First-principles data

SevenNet-l3i5 (machine-learned potential) gives Pb2ZrNbO6 (space group P4/mmm) an elastic stiffness constant C44 of 40.49 GPa.
DFT (PBEsol) predicts that Cu₂InGaO₄ (space group P3̄m1) (remark: doubtful) has an elastic stiffness constant C44 of 22.91 GPa, a Voigt-Reuss-Hill Poisson ratio ν_VRH of 0.370, a longitudinal wave speed c_L in a polycrystal of 5.801 km s⁻¹, a shear sound speed (polycrystalline) of 2.636 km s⁻¹, a θ_D^el of 384.3 K and a m_h* (harmonic average over directions) of 2.886 mₑ.
EAM (force field) predicts that Co2AgCu (space group P-6m2) has an elastic stiffness constant C44 of 41.31 GPa, a Voigt-Reuss-Hill Poisson ratio ν_VRH of 0.357, a longitudinal wave speed c_L in a polycrystal of 4.655 km s⁻¹, a shear sound speed (polycrystalline) of 2.194 km s⁻¹ and a θ_D^el of 312.4 K.
SevenNet-l3i5 (machine-learned potential) predicts that VMoN₂ (space group P3m1) has an elastic stiffness constant C44 of 104.0 GPa, a Voigt-Reuss-Hill Poisson ratio ν_VRH of 0.320, a longitudinal wave speed c_L in a polycrystal of 7.874 km s⁻¹, a shear sound speed (polycrystalline) of 4.050 km s⁻¹ and a θ_D^el of 636.0 K.
PET-OMAD-S (machine-learned potential) predicts that ScInYN₃ (space group P3̄m1) has an elastic stiffness constant C44 of 99.42 GPa, a Voigt-Reuss-Hill Poisson ratio ν_VRH of 0.239, a longitudinal wave speed c_L in a polycrystal of 7.087 km s⁻¹, a shear sound speed (polycrystalline) of 4.149 km s⁻¹ and a θ_D^el of 587.9 K.
PET-MAD-S 1.6 (machine-learned potential) predicts that HfSi₂CGe₂ (space group P3m1) has an elastic stiffness constant C44 of 22.65 GPa.
DFT (LDA) predicts that Ga₂AlP₂Sb (space group P3m1) (on the lattice of Ga2AlAs2Sb) has an elastic stiffness constant C44 of 36.65 GPa, a Voigt-Reuss-Hill Poisson ratio ν_VRH of 0.200, a longitudinal wave speed c_L in a polycrystal of 5.104 km s⁻¹, a shear sound speed (polycrystalline) of 3.125 km s⁻¹ and a θ_D^el of 355.4 K.
PET-OMat-S (machine-learned potential) predicts that HfZrPd2Al2 (space group P-62m) has an elastic stiffness constant C44 of 78.57 GPa, a Voigt-Reuss-Hill Poisson ratio ν_VRH of 0.338, a longitudinal wave speed c_L in a polycrystal of 4.813 km s⁻¹, a shear sound speed (polycrystalline) of 2.379 km s⁻¹ and a θ_D^el of 304.8 K.
GFN1-xTB (tight binding) predicts that IrCo₃Si₄ (space group R3) has an elastic stiffness constant C44 of 66.08 GPa, a Voigt-Reuss-Hill Poisson ratio ν_VRH of 0.339, a longitudinal wave speed c_L in a polycrystal of 5.594 km s⁻¹, a shear sound speed (polycrystalline) of 2.764 km s⁻¹ and a θ_D^el of 399.4 K.
SevenNet-l3i5 (machine-learned potential) predicts that Ga₇Sb₂As₅ (space group R3m) has an elastic stiffness constant C44 of 23.66 GPa, a Voigt-Reuss-Hill Poisson ratio ν_VRH of 0.291, a theoretical Vickers hardness (H_v, empirical model) of 3.936 GPa, a longitudinal wave speed c_L in a polycrystal of 4.136 km s⁻¹, a shear sound speed (polycrystalline) of 2.244 km s⁻¹ and a θ_D^el of 253.8 K.
PET-MAD-S 1.6+D3(BJ) (machine-learned potential) gives BiSbSeTe₂ (space group R3m) an elastic stiffness constant C44 of 20.73 GPa and a Voigt-Reuss-Hill Poisson ratio ν_VRH of 0.250.
EAM (force field) predicts that AgCo2Ni (space group P4mm) has an elastic stiffness constant C44 of 71.42 GPa, a Voigt-Reuss-Hill Poisson ratio ν_VRH of 0.349, a longitudinal wave speed c_L in a polycrystal of 4.659 km s⁻¹, a shear sound speed (polycrystalline) of 2.245 km s⁻¹ and a θ_D^el of 320.8 K.